Relaxed structures from a DFT study of these cases:
- the reaction Al(CO)* + CO(g) → Al(CO)2* at a top Al atom (originally bonded to 5 F) on α-AlF3(11-20)
- the reaction Al(CO)2* + 3 F* → Al vacancy + AlF3(CO)2(g) at a top Al atom (originally bonded to 5 F) on α-AlF3(11-20)
- the reaction Al* + 3 F* → Al vacancy + AlF3(g) at a top Al atom (originally bonded to 5 F) on α-AlF3(11-20)
- the reaction Al* + 3 F* + 2 CO(g) → Al vacancy + AlF3(CO)2(g) at a top Al atom (originally bonded to 5 F) on α-AlF3(11-20)
- the vacancy left by removing a top Al atom (originally bonded to 5 F) and 3 F on α-AlF3(11-20)
- the etch reaction AlF3(s) + 2 CO(g) → AlF3(CO)2(g) of bulk AlF3 (R-3c)
- a top Al atom (originally bonded to 5 F) carrying 1 CO on α-AlF3(11-20)
- a top Al atom (originally bonded to 5 F) carrying 2 CO on α-AlF3(11-20)

They can include metastable forms and reference structures, such as a clean host or a free molecule. Learned potentials proposed many of the starting structures, and made any amorphous part.

A slab (Al32C2F96O2), relaxed in r2SCAN+rVV10 with the first 20 atoms held:
132
Lattice="11.8504 0 0 4.3882 11.694 0 0 0 30" pbc="T T F"
F 0.965 1.328 6.005
F 8.915 1.521 6.021
F 5.028 4.251 6.005
F 12.96 4.435 6.013
F 9.062 7.156 6.022
F 5.164 7.356 6.008
F 13.143 10.1 6.006
F 9.213 10.267 6
F 6.961 2.878 6.901
F 11.018 5.801 6.902
F 15.077 8.724 6.902
F 7.287 11.648 6.902
Al 1.901 1.391 7.354
Al 7.961 1.445 7.357
Al 5.964 4.315 7.354
Al 12.016 4.366 7.356
Al 10.017 7.234 7.358
Al 4.225 7.288 7.354
Al 8.283 10.21 7.353
Al 14.081 10.161 7.354
F 12.88 2.878 7.975
F 5.091 5.802 7.972
F 9.156 8.726 7.972
F 13.213 11.649 7.972
F 6.496 0.762 8.127
F 3.368 2.072 8.113
F 10.544 3.677 8.116
F 7.421 4.987 8.146
F 2.758 6.621 8.128
F 11.481 7.913 8.143
F 6.823 9.529 8.137
F 15.538 10.828 8.16
F 5.376 3.417 8.742
F 1.315 0.495 8.752
F 8.53 2.329 8.767
F 12.595 5.264 8.754
F 9.428 6.349 8.768
F 4.811 8.176 8.763
F 13.497 9.273 8.762
F 8.878 11.098 8.755
F 10.848 1.403 9.237
F 3.061 4.35 9.2
F 7.115 7.255 9.25
F 11.195 10.192 9.239
Al 3.946 2.857 9.648
Al 9.96 2.893 9.656
Al 8.004 5.766 9.682
Al 14.028 5.83 9.653
Al 6.236 8.747 9.675
Al 12.076 8.703 9.671
Al 16.145 11.627 9.688
Al 10.299 11.682 9.662
F 4.929 1.419 10.112
F 8.995 4.334 10.129
F 13.049 7.265 10.125
F 5.267 10.183 10.138
F 11.383 3.522 10.528
F 7.313 0.601 10.586
F 2.54 2.246 10.551
F 6.61 5.151 10.612
F 3.567 6.459 10.59
F 10.674 8.098 10.601
F 7.654 9.367 10.576
F 14.747 11.003 10.625
F 4.564 3.72 11.098
F 13.407 4.986 11.129
F 9.695 10.833 11.15
F 0.552 0.78 11.152
F 9.349 2.049 11.152
F 8.631 6.617 11.163
F 5.6 7.909 11.169
F 12.707 9.529 11.172
F 11.009 5.814 11.547
F 6.976 2.876 11.588
F 7.323 11.665 11.581
F 15.083 8.73 11.66
Al 11.98 4.362 11.998
Al 8.281 10.229 12.048
Al 1.981 1.429 12.077
Al 7.929 1.444 12.07
Al 5.945 4.272 12.08
Al 10.044 7.237 12.06
Al 4.194 7.274 12.078
Al 14.1 10.167 12.095
F 12.868 2.894 12.481
F 5.066 5.787 12.519
F 9.164 8.728 12.504
F 13.187 11.637 12.518
F 3.393 2.012 12.945
F 10.531 3.8 12.886
F 6.845 9.648 12.941
F 6.508 0.876 13.004
F 7.354 4.869 13.025
F 2.763 6.724 13.023
F 11.47 7.771 13.031
F 15.48 10.742 13.065
F 1.363 0.566 13.542
F 5.348 3.425 13.501
F 12.493 5.218 13.506
F 8.543 2.221 13.596
F 9.462 6.437 13.59
F 4.8 8.056 13.628
F 13.498 9.359 13.639
F 8.848 10.997 13.593
F 3.004 4.381 13.747
F 7.119 7.256 13.744
F 10.867 1.429 13.795
F 11.138 10.157 13.847
Al 10.016 2.937 14.323
Al 6.29 8.767 14.344
Al 5.886 0.022 14.407
Al 13.956 5.735 14.364
Al 8.004 5.777 14.376
Al 12.044 8.698 14.406
Al 16.185 11.664 14.401
Al 3.872 2.878 14.549
F 8.975 4.318 14.822
F 5.276 10.172 14.829
F 4.835 1.37 14.928
F 13.134 7.22 14.93
F 2.379 2.412 15.236
F 11.076 3.188 15.572
F 6.892 0.093 15.713
C 3.779 6.262 15.675
F 7.227 8.834 15.695
F 11.012 0.011 15.848
F 4.371 3.956 15.79
F 7.234 5.862 15.826
F 11.225 8.567 15.824
C 13.355 4.637 16.15
O 4.534 6.706 16.372
O 13.122 4.273 17.179

A slab (Al32C2F96O2), relaxed in r2SCAN+rVV10 with the first 20 atoms held:
132
Lattice="11.8504 0 0 4.3882 11.694 0 0 0 30" pbc="T T F"
F 0.965 1.328 6.005
F 8.915 1.521 6.021
F 5.028 4.251 6.005
F 12.96 4.435 6.013
F 9.062 7.156 6.022
F 5.164 7.356 6.008
F 13.143 10.1 6.006
F 9.213 10.267 6
F 6.961 2.878 6.901
F 11.018 5.801 6.902
F 15.077 8.724 6.902
F 7.287 11.648 6.902
Al 1.901 1.391 7.354
Al 7.961 1.445 7.357
Al 5.964 4.315 7.354
Al 12.016 4.366 7.356
Al 10.017 7.234 7.358
Al 4.225 7.288 7.354
Al 8.283 10.21 7.353
Al 14.081 10.161 7.354
F 12.886 2.879 7.975
F 5.09 5.8 7.972
F 9.149 8.724 7.972
F 13.213 11.651 7.973
F 6.494 0.772 8.138
F 3.361 2.063 8.143
F 10.543 3.669 8.108
F 7.424 5 8.145
F 2.762 6.61 8.127
F 11.482 7.916 8.124
F 6.823 9.54 8.15
F 15.538 10.824 8.156
F 13.488 9.263 8.739
F 1.303 0.503 8.76
F 8.522 2.332 8.766
F 5.377 3.423 8.758
F 12.599 5.257 8.754
F 9.451 6.342 8.761
F 4.817 8.171 8.766
F 8.867 11.106 8.757
F 10.837 1.396 9.239
F 3.069 4.34 9.227
F 11.172 10.194 9.21
F 7.14 7.277 9.252
Al 3.954 2.853 9.665
Al 9.952 2.891 9.65
Al 8.039 5.794 9.685
Al 14.025 5.832 9.653
Al 12.065 8.706 9.658
Al 6.237 8.751 9.684
Al 16.123 11.612 9.686
Al 10.293 11.672 9.667
F 4.925 1.418 10.127
F 8.995 4.334 10.127
F 13.054 7.266 10.116
F 5.26 10.184 10.139
F 11.39 3.511 10.502
F 7.295 0.596 10.604
F 2.563 2.24 10.615
F 6.609 5.166 10.564
F 3.574 6.437 10.592
F 10.667 8.107 10.576
F 7.621 9.399 10.619
F 14.749 10.998 10.644
F 9.336 2.05 11.147
F 13.418 4.967 11.125
F 12.699 9.575 11.091
F 0.531 0.764 11.164
F 4.579 3.695 11.156
F 8.675 6.636 11.154
F 5.612 7.899 11.174
F 9.668 10.846 11.163
F 11.036 5.822 11.51
F 6.953 2.865 11.593
F 15.114 8.723 11.615
F 7.314 11.685 11.691
Al 6.008 4.32 12.028
Al 11.959 4.375 11.965
Al 1.914 1.416 12.086
Al 7.932 1.431 12.081
Al 4.185 7.274 12.068
Al 10.121 7.272 12.104
Al 14.062 10.122 12.106
Al 8.284 10.211 12.096
F 12.826 2.888 12.479
F 5.094 5.788 12.504
F 9.172 8.733 12.513
F 13.182 11.637 12.524
F 10.498 3.798 12.827
F 7.439 4.89 12.921
F 2.778 6.674 13.034
F 11.53 7.815 12.989
F 6.868 9.642 13.047
F 6.518 0.905 13.058
F 3.257 2.07 13.095
F 15.441 10.732 13.107
F 12.509 5.161 13.485
F 9.484 6.368 13.543
F 13.474 9.209 13.466
F 1.312 0.641 13.613
F 8.522 2.277 13.587
F 5.433 3.549 13.581
F 4.794 8.011 13.628
F 8.849 10.994 13.631
F 10.759 1.384 13.828
F 7.215 7.307 13.79
F 3.035 4.373 13.901
F 11.186 10.227 13.876
Al 10.026 2.967 14.29
Al 8.014 5.765 14.333
Al 4.048 2.907 14.435
Al 13.895 5.769 14.378
Al 6.229 8.72 14.401
Al 16.138 11.649 14.439
Al 10.305 11.655 14.434
Al 12.033 8.753 14.638
F 4.83 1.396 14.843
F 5.244 10.17 14.82
F 9.007 4.334 14.864
F 13.046 7.136 14.988
F 10.604 8.145 15.309
F 11.23 3.276 15.4
F 6.895 5.548 15.539
C 3.672 6.371 15.78
F 6.62 0.082 15.909
F 6.768 8.519 15.94
F 12.871 9.534 15.855
F 11.351 0.276 15.997
F 3.65 3.337 15.993
C 13.232 4.752 16.215
O 4.381 6.719 16.569
O 12.957 4.434 17.248
